orthorhombic Ag2 Ba1 Hf1 Se4 (space group No. 23)
functional: r²SCAN+rVV10
maximum phonon wavenumber: 252 1/cm
maximum ω_LO(Γ): 252 1/cm

monoclinic F4 Mn1 Tl1 (space group No. 15), temperature: 300 K
functional: r²SCAN+U
50% quantile of the κ_L-weighted phonon frequency distribution for a 100 nm grain size: 74 1/cm
90% quantile of the κ_L-weighted phonon frequency distribution for a 100 nm grain size: 525 1/cm

trigonal Ba3ZnNb2O9 (barium zinc niobate) (space group No. 164), electron transport
functional: HSE06 + SOC
absolute Seebeck coefficient S(T = 600 K) at doping level N = 1e+18 cm⁻³: -684 μV/K
absolute Seebeck coefficient S(T = 600 K) at doping level N = 1e+19 cm⁻³: -488 μV/K
absolute Seebeck coefficient S(T = 600 K) at doping level N = 1e+20 cm⁻³: -304 μV/K
absolute Seebeck coefficient S(T = 600 K) at doping level N = 1e+21 cm⁻³: -158 μV/K

wurtzite-stannite Li2CdGeS4, temperature: 300 K
functional: r²SCAN
phonon thermal conductivity: 5.0 W m-1 K-1
κ_L (isotopically pure): 5.1 W m-1 K-1
lattice thermal conductivity at a grain size of 100 nm: 2.5 W m-1 K-1
lattice thermal diffusivity (D_lat): 2.9 mm²/s
volumetric heat capacity at constant volume: 1.70 MJ/(m³ K)
heat-capacity-weighted anharmonic linewidth-to-frequency ratio in percent: 1.4

tetragonal Hg1 Na2 O2 (space group No. 139), temperature: 600 K
functional: r²SCAN
median phonon MFP for thermal transport: 11 nm
median velocity of the phonons responsible for heat conduction: 2.1 km/s
median relaxation time τ of the heat carriers: 4.8 ps

rock-salt lanthanum nitride (space group No. 225)
functional: r²SCAN + SOC
remark: The undoped crystal's own electrons and holes change the coefficient by 10 μV/K or more up to 10¹⁹ per cm³ at 300 K, up to 10²⁰ at 600 K and up to 10²⁰ at 900 K, and the second set's often at heavier doping and lower temperature too. Those values, of which some even have their sign reversed, hang on the gap, and on giving electrons and holes the same relaxation time. r2SCAN usually makes a gap too narrow. HSE06 gives these bands a gap of 0.65 eV
intrinsic carrier density at room temperature: 2.3e+18 cm⁻³
intrinsic carrier density at 600 K: 2.3e+19 cm⁻³
intrinsic carrier density at 900 K: 6.9e+19 cm⁻³

orthorhombic PbUO4 (lead uranate) (space group No. 57), temperature: 300 K
functional: r²SCAN
intragrain lattice thermal conductivity along a for a grain size of 100 nm: 0.85 W m-1 K-1
intragrain lattice thermal conductivity along b for a grain size of 100 nm: 1.7 W m-1 K-1
intragranular κ_lat along the c axis (grain size 100 nm): 1.8 W m-1 K-1

tetragonal Cr1 Mo1 O6 Sn1 (space group No. 102)
functional: r²SCAN+U
Cr phonon band center: 314 1/cm
Sn phonon band center: 209 1/cm
Mo phonon band center: 258 1/cm
O phonon band center: 473 1/cm

La4MnOSe6 (space group P63mc)
functional: r²SCAN
average on-site force constant of La: 114 N/m
average on-site force constant of Mn: 56 N/m
average on-site force constant of O: 105 N/m
average on-site force constant of Se: 83 N/m

monoclinic Cl9 In2 Ta3 (space group No. 12)
functional: r²SCAN and r²SCAN+rVV10
highest polar longitudinal optical phonon frequency: 330 1/cm

rhombohedral InP3 (indium triphosphide) (space group No. 166), electron transport
functional: r²SCAN + SOC
remark: The undoped crystal's own electrons and holes change the coefficient by 10 μV/K or more up to 10²⁰ per cm³ at 300 K, up to 10²⁰ at 600 K and up to 10²⁰ at 900 K, and the second set's often at heavier doping and lower temperature too. Those values, of which some even have their sign reversed, hang on the overlap, and on giving electrons and holes the same relaxation time. r2SCAN can close a real gap. HSE06 gives these bands no gap
absolute Seebeck coefficient S(T = 900 K) at doping level N = 1e+18 cm⁻³: 27 μV/K
absolute Seebeck coefficient S(T = 900 K) at doping level N = 1e+19 cm⁻³: 26 μV/K
absolute Seebeck coefficient S(T = 900 K) at doping level N = 1e+20 cm⁻³: 21 μV/K
absolute Seebeck coefficient S(T = 900 K) at doping level N = 1e+21 cm⁻³: -29 μV/K

tetragonal H5 K3 Pt1 (space group No. 127)
functional: r²SCAN
K phonon band center: 106 1/cm
Pt phonon band center: 77 1/cm
H phonon band center: 974 1/cm